Computed values

HSE06 ΔSCF on r2SCAN+rVV10 geometries gives a surface Cu atom (bonded to O, and to C, O and Mo of the adsorbate; 0.7 Å below the adsorbate-free surface's top heavy atom) beside intact adsorbed Mo(CO)6 on clean Cu$_{2}$O(111) (coverage 0.81 × 10¹⁴ cm⁻²) (remark: its lab check passed, but had no case like this; another termination may be more stable; the surface is metastable, as it has a lower form; partly dissociated, with a bond stretched by over 18%; includes a rearrangement of the slab; a bond of the surface opens; less sure for a transition metal in a compound) a core-level Cu 2p3/2 binding-energy shift (relative to the substrate's own line) of 0.75 eV.